Calculated properties

crystal, space group, case, functional, result, lab value
SrPbCrNbO6, F-43m, -, DFT-PBE, largest on-site spin moment 2.284 μB, -
infinite-layer CuCaO2, -, -4.5% (100) biaxial strain, DFT-PBE, theoretical energy band gap 0.00 eV, unstrained CuCaO2 (P4/mmm): band gap 1.5 eV
CuW2Ti2, Cm, -, DFT-PBEsol, V/N 15.1 Å³ per atom, -
silver lanthanum tungstate, C2/m, -3% (001) biaxial strain, DFT-PBEsol, maximum first-shell bond length around oxygen 2.117 angstrom; strain along the (001) plane normal 3.337 %, -